{"formula": "wurtzite aluminum nitride", "case": "Ge-for-N substitution, charge +2, spin 3/2, about C3v symmetry, nucleus: Al with 4 N at 1.85 to 1.94 Å and 1 Al at 2.61 Å, 4.63 Å from the atom with the most spin, mean of 3 alike", "xc": "DD-PBE0 on HSE06 geometries", "remark": "the sign means little, as η is near 1", "²⁷Al nuclear quadrupole coupling constant (NQCC) [MHz]": -7.88}
{"formula": "α-alumina", "sg": "R-3c, rhombohedral", "case": "C-for-O substitution, charge 0, spin 1, about C2 symmetry, nucleus: Al with 5 O at 1.86 to 1.99 Å and 1 C at 1.94 Å, 1.94 Å from the atom with the most spin, mean of 2 alike", "xc": "r2SCAN on HSE06 geometries", "²⁷Al nuclear quadrupole coupling constant (NQCC) [MHz]": -10.5, "site spin magnetisation (Voronoi-cell integration) [electrons]": 0.026}
{"formula": "rutile (titanium dioxide)", "case": "Al-for-Ti substitution, charge +1, spin 1, about Cs symmetry, nucleus: Al with 6 O at 1.87 to 1.95 Å, part of the defect, 1.95 Å from the atom with the most spin", "xc": "PBEsol on HSE06 geometries", "remark": "the sign means little, as η is near 1", "²⁷Al nuclear quadrupole coupling constant (NQCC) [MHz]": -1.96}
{"formula": "wurtzite gallium nitride", "case": "Al-for-Ga substitution paired with a Ga vacancy defect, charge 0, spin 3/2, about Cs symmetry, nucleus: Al with 4 N at 1.87 to 1.91 Å, part of the defect, 4.7 Å from the atom with the most spin", "xc": "r2SCAN on HSE06 geometries", "²⁷Al nuclear quadrupole coupling constant (NQCC) [MHz]": 3.04, "site spin magnetisation (Voronoi-cell integration) [electrons]": -0.001}